{"formula": "dissociation step O2(ad) → 2 O(ad) on tetragonal MoSi2(112) with Si termination and 7.3 × 10¹⁴ preadsorbed O atoms per cm²", "case": "in-plane cell area 1.24 nm²", "xc": "RPBE//rev-vdW-DF2", "remark": "the layer has a lower arrangement that the search missed; the surface itself rearranges; counts from the reactant's rearranged layer; the top may be too high, as its layer is in a higher form than the reactant's; may include a further rebuilding of the surface; any barrier to entering the layer is left out", "transition-state energy relative to the gas-phase reactant [eV]": -2.29}
{"formula": "decomposition of surface-bound MoCl4 to surface-bound MoCl3 and Cl on Mo(110) with 23.2 coadsorbed B atoms per nm²", "case": "in-plane cell area 1.12 nm²", "xc": "r2SCAN+rVV10//rev-vdW-DF2", "remark": "the same calculation in rev-vdW-DF2 missed its lab check on clean surfaces' barriers; the barrier may be too low, as DFT didn't follow the whole path", "transition-state energy relative to the gas-phase reactant [eV]": -2.67, "TS energy shift, covered minus clean surface, gas-referenced [eV]": 3.06}
{"formula": "reaction HCOOH* → HCO* + OH* on Ru(0001) precovered with 1.9 (Cp) per nm²", "case": "in-plane cell area 1.59 nm²", "xc": "optB88-vdW//rev-vdW-DF2", "remark": "the same calculation in rev-vdW-DF2 missed its lab check on clean surfaces' barriers; any barrier to entering the layer is left out; a reactant or product has no intact minimum", "transition-state energy relative to the gas-phase reactant [eV]": -0.74}
{"formula": "the reaction Rh(cod)(Cp)* → Rh(cyclo[CCHCHCHCH])(cod)* + H* on Rh(111) precovered with 1.3 (Cp) per nm²", "case": "1.57 nm² cell, cod: 1,5-cyclooctadiene", "xc": "optB88-vdW//rev-vdW-DF2", "remark": "the same calculation in rev-vdW-DF2 missed its lab check on clean surfaces' barriers; any barrier to entering the layer is left out", "transition-state energy relative to the gas-phase reactant [eV]": -0.99}
{"formula": "reaction AlH3(N(CH3)3)* → AlH2(N(CH3)3)* + H* on Ir(111) precovered with 11.6 F per nm²", "case": "in-plane cell area 1.03 nm²", "xc": "optB88-vdW//rev-vdW-DF2", "remark": "the same calculation in rev-vdW-DF2 missed its lab check on clean surfaces' barriers; the saddle has no imaginary mode on a rigid slab", "transition-state energy relative to the gas-phase reactant [eV]": -6.47}
{"formula": "the reaction SiHI3* → SiI3* + H* on Si-terminated C49-TiSi2(021) (axes a < c < b)", "xc": "RPBE//rev-vdW-DF2", "transition-state energy relative to the gas-phase reactant [eV]": 0.56}